{"formula": "Zn2SiO4-III", "sg": "Pnma", "xc": "the RPA on two polymorphs", "RPA correction to the energy relative to the starting structure [meV/atom]": 0.0, "energy above the starting polymorph (RPA) [meV/atom]": 0.0}
{"formula": "cervantite (antimony tetroxide)", "xc": "the RPA on two polymorphs", "RPA correction to the energy relative to the starting structure [meV/atom]": 0.0, "energy above the starting polymorph (RPA) [meV/atom]": 0.0}
{"formula": "strontium peroxide", "sg": "Immm, #71", "xc": "the RPA on two polymorphs", "RPA correction to the energy relative to the starting structure [meV/atom]": 0.0, "energy above the starting polymorph (RPA) [meV/atom]": 0.0, "decrease in energy relative to the starting polymorph on applying the RPA [meV/atom]": 0.0}